Calculated properties

crystal, symmetry, system, functional, remark, formation energy [eV]
MgNi4Zn, "F-43m, no. 216", "neutral Ni antisite on the Zn site (NiZn), supercell size: 24 atoms, reference: pure elements", PET-OMat-S (machine-learned potential), -, 0.72
BaTeSe2, "C2/c, no. 15", "neutral Ba vacancy (VBa), supercell size: 32 atoms, reference: pure elements", DFT-HSE06, doubtful: it includes the strain energy of another functional's geometry, 6.10
CsYIn2Br6, "R3, no. 146", "neutral Y antisite on the In site (YIn) (site 2 of 2), supercell size: 30 atoms, reference: pure elements", DFT-PBEsol, -, -0.03
Sc4BiTe2Se, "P2/m, no. 10", "neutral Te vacancy (VTe) (site 1 of 2), supercell size: 32 atoms, reference: pure elements", PET-OMat-S (machine-learned potential), -, 3.27
La2Ir3CuAl4, C222, "neutral Al interstitial, 30-atom cell, from the pure elements", DFT-PBEsol, -, 1.33
NbSi7C8, P-4m2, "neutral Nb vacancy, 64-atom cell, from the pure elements", DFT-HSE06, doubtful: it includes the strain energy of another functional's geometry, 2.67
YAgCuIn, "F-43m, no. 216", "neutral Cu antisite on the Ag site (CuAg), supercell size: 32 atoms, reference: pure elements", DFT-r2SCAN, -, 0.03
PbCdSeTe, "P1, no. 1", "neutral Pb antisite on the Se site (PbSe) (next to 1 Cd and 2 Pb), supercell size: 36 atoms, reference: pure elements", r2SCAN-L, doubtful: it includes the strain energy of another functional's geometry, 1.84
WMoSi2, "P4mm, no. 99", "neutral Mo antisite on the W site (MoW), supercell size: 32 atoms, reference: pure elements", PET-OMat-S (machine-learned potential), -, -0.24
Ta2W4Mo, "R-3m, no. 166", "neutral interstitial H (H(i)), supercell size: 28 atoms, reference: pure elements", r2SCAN+SOC, doubtful: it includes the strain energy of another functional's geometry, 0.21
Sr2Pt3AgAl4, P-4m2, "neutral Al vacancy (site 2 of 3), 30-atom cell, from the pure elements", DFT-HSE06, doubtful: it includes the strain energy of another functional's geometry, 2.08
γ-dipotassium carbonate, -, "neutral K vacancy (VK) (12-fold site), supercell size: 24 atoms, reference: pure elements", DFT-PBEsol, -, 3.61
LaYGeSe, "R3m, no. 160", "neutral Ge antisite on the Se site (GeSe), supercell size: 28 atoms, reference: pure elements", r2SCAN+SOC, doubtful: it includes the strain energy of another functional's geometry, 3.47
SnGeSi3, "C2/m, no. 12", "neutral Sn vacancy (VSn), supercell size: 30 atoms, reference: pure elements", PET-OMAD-S (machine-learned potential), -, 1.43
Mg3Pd4Sb, R-3m, "neutral Mg vacancy (14-fold site), 32-atom cell, from the pure elements", r2SCAN+D3(BJ)-ATM, -, 2.11
Ba3Sc2Cu2O5S2, "I4/mmm, no. 139", "neutral Sc antisite on the Cu site (ScCu), supercell size: 28 atoms, reference: pure elements", DFT-r2SCAN, -, 0.19
Y3Pd2Si3, "P21/m, no. 11", "neutral Pd vacancy (VPd), supercell size: 32 atoms, reference: pure elements", SOGGA11, doubtful: it includes the strain energy of another functional's geometry, 2.16
La2AsSe, "Pmmn, no. 59", "neutral As vacancy (VAs), supercell size: 32 atoms, reference: pure elements", DFT-HSE06, doubtful: it includes the strain energy of another functional's geometry, 4.25
Sr2Pt3AgSn4, "P-4m2, no. 115", "neutral Sr vacancy (VSr), supercell size: 30 atoms, reference: pure elements", DFT-r2SCAN, -, 3.68
AlBN2, "P-4m2, no. 115", "neutral N vacancy (VN) (next to 4 B), supercell size: 32 atoms, reference: pure elements", LAK, doubtful: it includes the strain energy of another functional's geometry, 6.86
In6AlP3As4, "Cm, no. 8", "neutral P vacancy (VP) (site 2 of 3), supercell size: 42 atoms, reference: pure elements", DFT-HSE06, doubtful: it includes the strain energy of another functional's geometry, 0.05
In2Ga2PAs3, "Pm, no. 6", "neutral As antisite on the In site (AsIn) (site 2 of 4), supercell size: 32 atoms, reference: pure elements", DFT (LDA), doubtful: it includes the strain energy of another functional's geometry, 1.56
TiNbMo6, "Amm2, no. 38", "neutral Ti antisite on the Nb site (TiNb), supercell size: 32 atoms, reference: pure elements", DFT-PBEsol, -, -0.11
Hf5AgSn3, "P63/mcm, no. 193", "neutral Hf antisite on the Sn site (HfSn), supercell size: 36 atoms, reference: pure elements", r2SCAN+rVV10, doubtful: it includes the strain energy of another functional's geometry, 1.73
In5Ga3P6As2, "Pm, no. 6", "neutral P vacancy (VP) (site 5 of 6), supercell size: 32 atoms, reference: pure elements", MACE-MPA-0 (machine-learned potential), -, 1.82
Ga3AlN3As, "Pm, no. 6", "neutral native As interstitial (As(i)), supercell size: 32 atoms, reference: pure elements", r2SCAN+D4, doubtful: it includes the strain energy of another functional's geometry, 3.96
LaCoAs2, P4/nmm, "neutral Co vacancy, 32-atom cell, from the pure elements", DFT-PBEsol, -, 0.82
UNi4Al, "F-43m, no. 216", "neutral U antisite on the Ni site (UNi), supercell size: 24 atoms, reference: pure elements", mBEEF, doubtful: it includes the strain energy of another functional's geometry, 1.52
MoPd4, "R-3m, no. 166", "neutral Pd antisite on the Mo site (PdMo), 35-site supercell, μ_Pd at the Pd-rich limit", PET-OMat-S (machine-learned potential), -, -0.43
YRh6Si4, "P-6m2, no. 187", "neutral Si vacancy (VSi) (9-fold site), supercell size: 33 atoms, reference: pure elements", AM05, doubtful: it includes the strain energy of another functional's geometry, 5.06
WMo3Ge5Si3, "P4mm, no. 99", "neutral W vacancy (VW), supercell size: 48 atoms, reference: pure elements", PET-OMat-S (machine-learned potential), -, 2.64
Ba2SrB2O6, "C2/m, no. 12", "neutral interstitial Li (Li(i)), supercell size: 33 atoms, reference: pure elements", r2SCAN+D4, doubtful: it includes the strain energy of another functional's geometry, 1.41